Simulation summary

Compound, Symmetry, System, Functional, Result
rhombohedral Mo6ZnGa3N2, "R32, no. 155", -, r²SCAN, E_form -0.20 eV per atom
trigonal Sr6Mg2Sb2Te5, "P-3m1, no. 164", -, HSE, theoretical minimum vertical gap between the valence and conduction bands 2.54 eV; theoretical energy gap including spin-orbit interaction 1.60 eV
cubic Os2TaAl, "Fm-3m, no. 225", (211) slab, r²SCAN, electron work function 4.28 eV
monoclinic Lu14Si14O47, "Cm, no. 8", -, r²SCAN, cell volume per atom 12.8 Å³ per atom